Simulation summary

1. Al2Ta3ZrC2 [P3m1, trigonal], neutral Zr vacancy, 32-atom cell: DFT-PBEsol mean density of states in a window of roughly ±0.4 eV centred on E_F 0.345 states/eV per atom
2. TaAuAg [P4/nmm]: DFT-PBEsol lowest optical phonon frequency at Γ (imaginary shown as negative) 45.09 cm⁻¹
3. AlZn3Pt4 [Fmmm, orthorhombic]: DFT-r2SCAN V/N 14.2 A^3/atom
4. AlTiSr2O6 [Fm-3m, cubic], neutral Sr vacancy, 40-atom cell, from the pure elements: r²SCAN+rVV10 (remark: doubtful: it includes the strain energy of another functional's geometry) energy of formation 10.28 eV
5. Zn4Ag3Co [P4/mmm, tetragonal], (110)-oriented surface, 10.1 Å film: HISS (remark: doubtful: it includes the strain energy of another functional's geometry) E_surf 1.26 J/m²
6. Al3FeSi2 [Pbcn, orthorhombic]: MS-B86bl formation energy -0.20 eV per atom
7. MgS [Pmmn, orthorhombic], Au-for-Mg substitution (site 2 of 2), 1 in 24: DFT (LDA) net spin magnetisation per cell 0.999 μ_B, largest on-site spin moment 0.282 μ_B
8. V3Te2 [I4/mmm, tetragonal], Se-for-Te substitution, 1 in 10: vdW-DF-cx (remark: doubtful: it includes the strain energy of another functional's geometry) energy of substitution -0.76 eV
9. CrCuS2 [R3m, rhombohedral], (11-20)-oriented surface, 6.9 Å film: DFT-PBEsol E_surf 0.75 J/m²
10. Zr12PS19Te4, nanosheet: AM05 (remark: doubtful) work function φ 5.98 eV
11. spinel MgGa2O4 [Fd-3m]: DFT-r2SCAN V/N 10.4 A^3/atom
12. TaCl4 [C2/m, monoclinic], neutral Ta interstitial, 40-atom cell: r²SCAN+D3(BJ) maximum atomic displacement in the host lattice 0.425 Å
13. ordered Ga0.2Al0.8P0.4As0.6 [I-4m2, tetragonal], neutral antisite Ga on the Al sublattice (next to 2 As and 2 P), 50-atom cell, from the pure elements: PET-OMat-S+D3(BJ) (machine-learned potential) energy of formation 0.30 eV
14. NiNa2KO2 [I4/mmm, tetragonal], neutral K vacancy, 30-atom cell: DFT-r2SCAN net spin magnetisation per cell 6 μ_B, largest on-site spin moment 1.027 μ_B
15. Y4Al2O9 [P21/c], neutral Al vacancy (site 2 of 2), 60-atom cell: DFT-PBEsol net spin magnetisation per cell 3 μ_B, largest on-site spin moment 0.631 μ_B
16. CuAuF6 [R-3, rhombohedral], (11-20)-oriented surface, 10.6 Å film: rVV10 electron affinity χ 8.46 eV
17. Hf4NbC2N3 [Cm], (010) surface, 4.5 Å film: r²SCAN+D3(BJ) mean density of states in a window of roughly ±0.2 eV centred on E_F 0.368 states/eV per atom
18. ZrSnS4 [Pmn21], sheet, 2 layers: r²SCAN+rVV10 electron affinity χ 6.28 eV
19. ordered Ti2ZnAl0.5Ga2.5 [Cm, monoclinic]: PET-OMAD-S (machine-learned potential) shear sound speed (polycrystalline) 3.269 km/s, Debye characteristic temperature from elastic data 437.7 K
20. PbFe2Mn4Si [P-4m2, tetragonal]: SOGGA11 (remark: doubtful) magnetization M 0.52 μ_B/atom
21. Ru2BiLaO6 [Imm2, orthorhombic], neutral O vacancy (site 3 of 3), 30-atom cell: DFT-HSE06 net spin magnetisation per cell 6 μ_B, largest on-site spin moment 0.973 μ_B
22. Ni3RuY2P4 [P-4m2, tetragonal], neutral P vacancy (site 1 of 3), 30-atom cell, from the pure elements: DFT-r2SCAN energy of formation 0.71 eV
23. In5BN3P3 [P3m1, trigonal]: DFT (LDA) formation energy -0.05 eV per atom
24. AlNaP2S6 [Fdd2, orthorhombic], neutral antisite Al on the Na sublattice, 40-atom cell, from the pure elements: DFT-HSE06 (remark: doubtful: it includes the strain energy of another functional's geometry) energy of formation 3.21 eV
25. Hf4ScN5 [C2/m, monoclinic]: optB86b-vdW mean density of states in a window of roughly ±0.4 eV centred on E_F 0.268 states/eV per atom
26. 6R-TaS2 [R3m], Fe substituting for Ta (site 1 of 2), 1 in 8: r²SCAN+rVV10 mean density of states in a window of roughly ±0.4 eV centred on E_F 0.401 states/eV per atom
27. ZnAuAgMgSr [C2, monoclinic]: DFT-PBEsol V/N 22.0 A^3/atom
28. La4As2SbBi [P2/m, monoclinic], neutral H interstitial defect, 32-atom cell: r²SCAN+SOC (remark: doubtful: the average over energy may be far from the value at the Fermi level itself, and can even change the other way) mean density of states in a window of roughly ±0.4 eV centred on E_F 0.280 states/eV per atom
29. Nb3CN2 [R32, rhombohedral], Sb-for-Nb substitution (site 1 of 2), 1 in 24: DFT-HSE06 mean density of states in a window of roughly ±0.4 eV centred on E_F 0.280 states/eV per atom
30. NiIr4Ru4 [I4/mmm, tetragonal]: DFT-PBEsol mean density of states in a window of roughly ±0.2 eV centred on E_F 0.866 states/eV per atom, shear modulus (VRH average) 212.8 GPa, Young's modulus E in the Hill approximation 530.1 GPa, second-order elastic constant C11 656.2 GPa, second-order elastic constant C12 162.8 GPa, second-order elastic constant C13 230.5 GPa
31. Na4Ag2SbBi [Amm2, orthorhombic], neutral antisite Bi on the Na sublattice (site 2 of 2), 32-atom cell, from the pure elements: DFT-HSE06 (remark: doubtful: it includes the strain energy of another functional's geometry) energy of formation 1.49 eV
32. Rb2Li4SbBi [Pmm2, orthorhombic], neutral Rb interstitial, 32-atom cell: DFT-HSE06 computed largest eigenvalue gap in the neighborhood of the Fermi level 0.960 eV, computed ε(lowest unoccupied) − ε(highest occupied) 0.000 eV